Simulation summary

YP(100)/In₂O₃(110) / r2SCAN+rVV10 (remark: this method failed a lab check: work of separation) / ideal work of separation 1.38 J/m²
MgO(100)/GeSe(100) / r2SCAN+rVV10 / ideal work of separation 0.462 J/m² / shortest interatomic distance across the interface 3.02 Å / interface dipole -0.343 eV
LaRh(001)/LaTaO₄(100) / r2SCAN+rVV10 (remark: this method failed a lab check: work of separation) / ideal work of separation 1.57 J/m²
NbC(100)/Th(100) / r2SCAN+rVV10 / ideal work of separation 2.61 J/m² / shortest interatomic distance across the interface 2.58 Å / contact potential difference Φ(NbC) − Φ(Th) 0.154 eV
Ni₂In₃(101̄0)/AlN(101̄0) / r2SCAN+rVV10 (remark: this method failed a lab check: work of separation) / ideal work of separation 1.77 J/m²
Fe(110)/BaZnF₄(010) / r2SCAN+rVV10 (remark: this method failed a lab check: work of separation) / ideal work of separation 0.673 J/m²
SnO₂(100)/CaSc₂O₄(001) / r2SCAN+rVV10 / ideal work of separation 1.72 J/m² / shortest interatomic distance across the interface 2.03 Å / interface dipole 1.28 eV
P4/nmm BaHCl(001) on P4/nmm LaOF(001) / r2SCAN+rVV10 / ideal work of separation 0.889 J/m² / shortest interatomic distance across the interface 2.55 Å / interface dipole -0.744 eV
ZrS₂(0001)/CrSBr(001) / r2SCAN+rVV10 / ideal work of separation 0.198 J/m² / shortest interatomic distance across the interface 3.47 Å / interface dipole 0.0729 eV
LuRh₂(100)/AlN(112̄0) / r2SCAN+rVV10 (remark: this method failed a lab check: work of separation) / ideal work of separation 2.92 J/m²
monoclinic Ga₂O₃(100)/AuI(001) / r2SCAN+rVV10 / ideal work of separation 0.297 J/m² / shortest interatomic distance across the interface 3.32 Å / interface dipole 0.0942 eV
BiTaO₄(010)/Al₄C₃(0001) / r2SCAN+rVV10 / ideal work of separation 0.719 J/m² / shortest interatomic distance across the interface 1.89 Å / interface dipole -0.811 eV
trigonal La₂O₃(0001)/Th₂N₂Te(101), lattice match 2 / r2SCAN+rVV10 / ideal work of separation 1.09 J/m² / shortest interatomic distance across the interface 2.25 Å / interface dipole 0.551 eV
MgS(100)/BaO(100) / r2SCAN+rVV10 / ideal work of separation 0.460 J/m² / shortest interatomic distance across the interface 1.93 Å / interface dipole 0.966 eV
Fm-3m NaF(100) on I41/amd ThSiO4(110) / r2SCAN+rVV10 / ideal work of separation 0.658 J/m² / shortest interatomic distance across the interface 2.20 Å / interface dipole -2.53 eV
CrB₄(100)/FeCo(110) / r2SCAN+rVV10 / ideal work of separation 5.07 J/m² / shortest interatomic distance across the interface 1.94 Å / contact potential difference Φ(CrB₄) − Φ(FeCo) -0.228 eV
rhombohedral LaAlO₃(0001)/WS₂(0001) / r2SCAN+rVV10 / ideal work of separation 0.365 J/m² / shortest interatomic distance across the interface 2.93 Å / interface dipole -0.110 eV
WO₃(001)/Lu₂O₃(100) / r2SCAN+rVV10 / ideal work of separation 1.26 J/m² / shortest interatomic distance across the interface 1.89 Å / interface dipole 0.368 eV
ScAl₃(111)/NiTe₂(0001) / r2SCAN+rVV10 / ideal work of separation 1.24 J/m² / shortest interatomic distance across the interface 2.75 Å / contact potential difference Φ(ScAl₃) − Φ(NiTe₂) -0.315 eV
Fm-3m BaF2(110) on P2/c InNbO4(110) / r2SCAN+rVV10 / ideal work of separation 0.626 J/m² / shortest interatomic distance across the interface 2.09 Å / interface dipole -1.82 eV
NaCl(100)/AgCl(100) / r2SCAN+rVV10 / ideal work of separation 0.631 J/m² / shortest interatomic distance across the interface 2.77 Å / interface dipole -0.618 eV
V₃B₄(001)/BaZrO₃(100) / r2SCAN+rVV10 (remark: this method failed a lab check: work of separation) / ideal work of separation 3.89 J/m²
Fm-3m KF(100) on Amm2 BaTiO3(100) / r2SCAN+rVV10 / ideal work of separation 0.719 J/m² / shortest interatomic distance across the interface 2.00 Å / interface dipole -2.90 eV
BaAg₅(0001)/CaF₂(111) / r2SCAN+rVV10 (remark: this method failed a lab check: work of separation) / ideal work of separation 0.415 J/m²